Crystal & Symmetry & System & Functional & Remark & Result \\
\hline
GdCoC & P42/mmc & N substituting for C, 1 in 8 & DFT (r2SCAN) & - & mean density of states in a window of roughly ±0.4 eV centred on EF 0.491 states/eV per atom; spin polarization near the Fermi level -26.14 %; total magnetization of the cell 64.02 μ_B; largest atomic spin magnetic moment 6.955 μ_B \\
La₅Pd₂Au & I4/mcm & neutral vacant Pd site (Vac_Pd), 32-site supercell & DFT-PBEsol & - & mean density of states in a window of roughly ±0.4 eV centred on EF 1.183 states/eV per atom \\
ZrTa₂C₃ & C2/c & - & r2SCAN+SOC & - & mean density of states in a window of roughly ±0.4 eV centred on EF 0.274 states/eV per atom \\
PtPd₂Ni₅ & Pmm2 & - & r2SCAN+rVV10 & - & mean density of states in a window of roughly ±0.4 eV centred on EF 1.131 states/eV per atom; spin polarization near the Fermi level -72.07 %; largest atomic spin magnetic moment 0.934 μ_B \\
TaNbCN & P63mc & neutral C vacancy, 32-atom cell & DFT-PBEsol & - & mean density of states in a window of roughly ±0.4 eV centred on EF 0.329 states/eV per atom \\
Ti₂Sn & P6₃/mmc & - & r2SCAN+SOC & doubtful: the cells may be in different spin or electronic states, so their differences needn't come from the stated change & mean density of states in a window of roughly ±0.4 eV centred on EF 0.745 states/eV per atom \\
NbW3Se5Te3 & P3m1 & Br substituting for Se (site 3 of 5), 1 in 15 & rVV10 & - & mean density of states in a window of roughly ±0.4 eV centred on EF 0.448 states/eV per atom \\
HfTiTe₄ & Imma & Nb substituting for Hf (Nb_Hf), 1 of 4 replaced & HISS & - & mean density of states in a window of roughly ±0.4 eV centred on EF 0.275 states/eV per atom \\
CaRu₆P₄ & P-6m2 & - & r2SCAN-L & doubtful: the average over energy may be far from the value at the Fermi level itself, and can even change the other way & mean density of states in a window of roughly ±0.4 eV centred on EF 0.586 states/eV per atom \\
kullerudite (NiSe₂) & - & Pt substituting for Ni (Pt_Ni), 1 of 8 replaced & DFT-PBEsol & - & mean density of states in a window of roughly ±0.4 eV centred on EF 0.637 states/eV per atom \\
La4SnSe3 & I4/mmm & - & DFT (r2SCAN) & - & mean density of states in a window of roughly ±0.4 eV centred on EF 0.479 states/eV per atom \\
Sc₃Pt₂Sn₃ & P31m & neutral native Sc interstitial (Scᵢ), 24-site supercell & BEEF-vdW & - & mean density of states in a window of roughly ±0.4 eV centred on EF 0.517 states/eV per atom \\
Mg₇AgSi₄ & Cm & middle pair & DFT (r2SCAN) & - & mean density of states in a window of roughly ±0.4 eV centred on EF 0.265 states/eV per atom \\
Mg₃TiRh₄ & R-3m & - & BLYP & - & mean density of states in a window of roughly ±0.4 eV centred on EF 0.400 states/eV per atom \\
Ca₃MgPd₈ & R3m & Ti substituting for Ca (Ti_Ca) (next to 3 Ca, 1 Mg and 12 Pd), 1 of 12 replaced & mBEEF & - & mean density of states in a window of roughly ±0.4 eV centred on EF 0.581 states/eV per atom; spin polarization near the Fermi level 2.37 %; total magnetization of the cell 1.637 μ_B; largest atomic spin magnetic moment 1.117 μ_B \\
SnGe7 & Pm & - & DFT (r2SCAN) & - & mean density of states in a window of roughly ±0.4 eV centred on EF 0.053 states/eV per atom \\
Sr₃Nb₄O₁₂ & Im-3 & neutral vacant Sr site (Vac_Sr), 38-site supercell & hybrid DFT (HSE06) & - & mean density of states in a window of roughly ±0.4 eV centred on EF 0.138 states/eV per atom \\
Mo₄Co₃ & Cmmm & - & HSE12s & - & mean density of states in a window of roughly ±0.4 eV centred on EF 0.580 states/eV per atom \\
Ta₂Fe₃Sn & P6₃/mmc & neutral vacant Sn site (Vac_Sn), 36-site supercell & hybrid DFT (HSE06) & - & mean density of states in a window of roughly ±0.4 eV centred on EF 0.634 states/eV per atom; spin polarization near the Fermi level -1.73 %; total magnetization of the cell 47.08 μ_B; largest atomic spin magnetic moment 3.043 μ_B \\
BaPdZn₂ & R3m & Ga substituting for Zn (Ga_Zn) (site 2 of 2), 1 of 16 replaced & DFT (r2SCAN) & - & mean density of states in a window of roughly ±0.4 eV centred on EF 0.520 states/eV per atom \\
La₆IrTe₂ & P31m & Se substituting for Te (Se_Te), 1 of 6 replaced & rev-vdW-DF2 & - & mean density of states in a window of roughly ±0.4 eV centred on EF 0.968 states/eV per atom \\
Co₄PtNi₁₅ & P4/mmm & - & DFT-PBEsol & - & mean density of states in a window of roughly ±0.4 eV centred on EF 1.381 states/eV per atom; spin polarization near the Fermi level -67.70 %; Hill-averaged shear modulus GH 109.2 GPa; modulus of elasticity (Hill average) 283.4 GPa; elastic stiffness c11 324.9 GPa; elastic stiffness c12 189.1 GPa \\
CaTi₂O₄ & Cmcm & - & DFT-PBEsol & - & mean density of states in a window of roughly ±0.4 eV centred on EF 0.418 states/eV per atom \\
L12 Ni₃Fe & - & Mg substituting for Ni (Mg_Ni), 1 of 24 replaced & vdW-DF2 & - & mean density of states in a window of roughly ±0.4 eV centred on EF 0.986 states/eV per atom; spin polarization near the Fermi level -58.91 %; largest atomic spin magnetic moment 2.737 μ_B \\